With optB88-vdW, we obtain for WSSe (space group P-6m2, #187) (remark: doubtful: it includes the strain energy of another functional's geometry) a heat of formation of -0.76 eV/atom.

Calculations on Sn2S3Te (space group P3m1) with PBE+D3(BJ) yield an average DOS within approximately ±0.4 eV of the Fermi level of 0.267 states/eV per atom.

With PBE, we obtain for Ga3Fe3N4Cl4 (space group Imm2, #44) ((001) plane strained biaxially by +2.4%) a theoretical VBM–CBM gap of 0.00 eV.

Calculations on WGeSi (space group I4mm, #107) with PBE yield an a-axis length of 3.287 Å, a c lattice constant of 8.083 Å, a ρ_calc of 10.82 g/cc and a nearest-neighbor distance averaged over all atoms of 2.647 Å.

With PBE, we obtain for ordered MnGa0.6Al0.4 (space group C2/m, #12) a total magnetic moment per atom of 1.22 Bohr magnetons per atom.

With PBE, we obtain for CrTiBi2O8 (space group I-4, #82) (remark: doubtful) a theoretical minimum direct energy gap of 0.997 eV.

Calculations on ordered Sn0.375Ge0.0625Si0.5625 (space group R3m, #160) (-1.5% strain applied along the [11-20] axis) with PBE yield a volume per atom of 25.9 Å3/atom.

Calculations on GaInNAs (space group R3m) with r2SCAN+rVV10 yield an average DOS within approximately ±0.2 eV of the Fermi level of 0.205 states/eV per atom and a mean Fermi speed of 9.555 10⁵ m/s.

With PET-OMat-S (machine-learned potential), we obtain for AlGa5P6 (space group Pm, #6) a heat of formation of -0.46 eV/atom.

Calculations on AlCoRuNb (space group P4mm, #99) ((001) plane strained biaxially by -2.4%) with PBEsol (remark: without LO-TO splitting) yield a highest optical phonon frequency at Γ of 367 cm-1.

With PBEsol, we obtain for SnNaN (space group P6_3mc, #186) a lowest optical phonon frequency at Γ (imaginary shown as negative) of 36.55 cm-1, a mean high-frequency relative permittivity of 8.392 and a static refractive index n(0) averaged over directions of 2.897.

Calculations on NbSeTe (space group P-3m1, #164) with PBE+D3(BJ) yield a total energy minus that of the P-6m2 configuration in which 30% of pairs are unlike of -2.784 meV/atom.

With PBEsol, we obtain for GeSn2N4 (space group Pm) (remark: doubtful) a hole conductivity effective mass (directional harmonic mean) of 1.868 m_e.

Calculations on SnCr2O5 (space group Cmc2_1, #36) with PBE+U yield an a-axis length of 14.45 Å, a unit cell dimension b of 5.726 Å and a c lattice constant of 5.224 Å.

Experiment gives MnPS3 (C2/m) a band gap of 3.0 eV (monoclinic). Calculations on MnPS3 (manganese thiophosphate) (space group C2/m, #12) with r2SCAN yield a theoretical minimum direct energy gap of 1.895 eV.

Calculations on CsPbBr3 (caesium lead bromide) (space group I4/mcm, #140) with PBE (remark: doubtful: it includes the strain energy of another functional's geometry) yield an E − E(Pnma) of 3.61 meV/atom.

With LDA, we obtain for VSSe (space group P-6m2, #187) (spin-unpolarized) an average DOS within approximately ±0.2 eV of the Fermi level of 1.017 states/eV per atom.

Calculations on cubic lead hafnium oxide (space group Pm-3m, #221) (relaxed from Pmmm) with MACE-MPA-0 (machine-learned potential) yield a heat of formation of -2.71 eV/atom.

Calculations on ZrPbO2Se (space group P4/mmm, #123) (at 5 GPa) with PBEsol yield an a-axis length of 4.101 Å, a c lattice constant of 5.295 Å, a ρ_calc of 7.634 g/cc, a nearest-neighbor distance averaged over all atoms of 2.340 Å, a minimum first-shell distance around Se of 2.648 Å and a longest Se–neighbour distance in the first coordination sphere of 2.900 Å.

With r2SCAN+rVV10, we obtain for HfAl2SrO6 (space group P4/mmm, #123) a heat of formation of -3.28 eV/atom.

With PBEsol, we obtain for In3Sc4N7 (space group R-3m, #166) (R-3m-ordered, unlike-pair fraction 29%) a volume per atom of 11.9 Å3/atom.

With vdW-DF-cx, we obtain for RuWN (space group P4/nmm, #129) an average DOS within approximately ±0.2 eV of the Fermi level of 0.708 states/eV per atom.

With PET-MAD-S 1.6 (machine-learned potential), we obtain for Ga2InYN4 (space group Pmmm, #47) (remark: without LO-TO splitting) a highest optical phonon frequency at Γ of 684 cm-1.

With PBE+D3(BJ), we obtain for Pt2SnS6 (space group P-31m, #162) ((0001) plane strained biaxially by -1%) (remark: without LO-TO splitting) a highest optical phonon frequency at Γ of 337 cm-1.